compound & symmetry & functional & reflectance at a wavelength of 450 nm [%] & reflectance at a wavelength of 550 nm [%] & reflectance at a wavelength of 633 nm [%] & reflectance at a wavelength of 650 nm [%] \\
\hline
ScMgPtGa & F4̄3m & r²SCAN & 35 & 41 & 52 & 55 \\
Zr₃TaN₄ & R3̄m & r²SCAN & 82 & 90 & 93 & 93 \\
SrPd₂Sn₂ & C2/m & r²SCAN & 39 & 59 & 59 & 59 \\
Sc2Pd7Au3 & Fmmm & r²SCAN & 54 & 53 & 56 & 57 \\
Rh2Pt6Sn & P42/mnm & r²SCAN & 63 & 67 & 69 & 70 \\
CeRuAsO & P4/nmm & r²SCAN & 34 & 40 & 45 & 46 \\
Ni₃GaGe₃ & R3̄ & r²SCAN & 52 & 53 & 54 & 54 \\
Y₃Mg₃RhZn₂ & P6̄2m & r²SCAN & 45 & 60 & 63 & 63 \\
Ag₂Au₈In₃ & C2/m & r²SCAN & 65 & 73 & 79 & 79 \\
Ba₂Rh₄InSn & P3̄m1 & r²SCAN & 43 & 44 & 48 & 49 \\
PtCu₁₅Au₄ & P4/mmm & r²SCAN & 56 & 64 & 70 & 71 \\
Y3Pt7Si4 & C2/m & r²SCAN & 48 & 45 & 45 & 46 \\
BaMgPtZn₂ & Imm2 & r²SCAN & 51 & 62 & 70 & 71 \\
Ag5In2O6 & P-31m & r²SCAN & 22 & 20 & 19 & 19 \\
Co4InS8 & F-43m & r²SCAN & 36 & 39 & 39 & 41 \\
Y₂Cu₂Ag & P4/mbm & r²SCAN & 33 & 55 & 65 & 66 \\